Calculated properties

Within transition-state theory on ωB97M-V//r2SCAN+rVV10, the reaction Ru(tmm)(CO)3 → Ru(tmm)(CO)2* + CO (Ru(tmm)(CO)3 = tricarbonyl(trimethylenemethane)ruthenium) on α-cristobalite SiO2(101) with 4.9 Si-H per nm² (1.63 nm² cell, gas at 10 Pa) (remark: r2SCAN+rVV10 missed its lab check on sticking probabilities; a higher saddle may lie on the way) is found to have an Arrhenius E_a of the reaction from the adsorbed state at 250 °C of 1.65 eV, a log10 of the rate constant from the adsorbed state in s⁻¹ at 250 °C of -2.1 and a log10 of the reactive sticking coefficient at 250 °C of -15.6.